Simulation summary

formula; case; method; remark; result
(0001) surface of fluorinated α-Al₂O₃, 10.2 F atoms/nm²; ligand transfer F* + Ga(CH3)3 → CH3* + GaF(CH3)2, which hands CH3 to a top Al atom (originally bonded to 2 O and 2 F), 1.37 nm^2 surface supercell; RPBE//r2SCAN+rVV10; "not checked against measurements; a ligand has nearly transferred in the adsorbed state; the starting site has a lower form"; adsorption energy before reaction (negative if bound) 0.05 eV
α-cristobalite SiO₂(101) slab terminated by 4.9 single Si–OH groups per nm² of surface; etch step (*O)3Si(NH2) + H2O(g) → (*O)2Si(NH2)(OH) + *OH (H2O breaking the Si-O back bond), supercell cross-section 1.63 nm²; HSE06-D3(BJ)//r2SCAN+rVV10; not checked against measurements; reactant adsorption energy (negative if bound) -0.73 eV
bare (110)-oriented GaAs substrate; "etch step *GaBr + Br2(g) → *GaBr-Br + Br (on 1 As), where Br is shared with Ga (Br2 splitting its Br-Br bond; once the site has reacted with 1 Br2), supercell cross-section 1.35 nm²"; r2SCAN+rVV10; not checked against measurements; "reactant adsorption energy (negative if bound) -0.83 eV; product energy relative to the separated reactants -1.72 eV"
H/Si(100)-(2×1) with H-Si-Si-H dimers; etch step (*Si)2(*SiH)Si• + CHF3(g) → (*Si)2(*SiH)SiF + CHF2(g) (the dangling bond taking F from CHF3), supercell cross-section 1.18 nm²; RPBE//r2SCAN+rVV10; not checked against measurements; "reactant adsorption energy (negative if bound) 0.16 eV; energy of reaction for infinitely separated reactants and products -0.32 eV; final-state energy relative to the separated reactants (products still adsorbed) -0.14 eV; desorption energy E_des of the volatile product -0.17 eV"
Ge(111), with one H on each top Ge atom; etch step (*Ge)3GeBr + HCl(g) → (*Ge)2GeBrCl + *GeH (HCl breaking the Ge-Ge back bond), 1.25 nm² cell; r2SCAN+rVV10; not checked against measurements; "adsorption energy before reaction (negative if bound) -0.22 eV; reaction energy relative to the separated reactants 0.56 eV"
bare TiN(100) facet; reaction AlEt3 → AlEt2* + Et* (dissociative adsorption), periodic surface cell, 1.16 nm²; RPBE//r2SCAN+rVV10; not checked against measurements; "adsorption energy before reaction (negative if bound) -0.06 eV; reaction energy from separated reactants to product 1.12 eV; reaction energy relative to the separated reactants, product at the best site found 0.70 eV"
H-covered 4H-SiC(11-20); "reaction SiH4(g) + H* → SiH3* + H2(g) (exchange with a surface group; the molecule's Si atom gives one of its own H atoms to the leaving group, and takes the surface's) at a surface Si atom, 1.07 nm² cell"; HSE06-D3(BJ)//r2SCAN+rVV10; not checked against measurements; "reactant adsorption energy (negative if bound) -0.26 eV; energy of reaction ΔEr (reactants and products both separated) 0.04 eV; energy change on going from infinitely separated reactants to surface-bound products, before any desorb 0.03 eV; desorption energy of the gaseous byproduct 0.01 eV"
InF₃ (011̄2) surface; "ligand transfer F* + AlCl(CH3)2 → Cl* + AlF(CH3)2, which hands Cl to a top In atom (originally bonded to 6 F; already with 2 Cl in place of as many F), 1.17 nm^2 surface supercell"; r2SCAN+rVV10; not checked against measurements; adsorption energy before reaction (negative if bound) -2.38 eV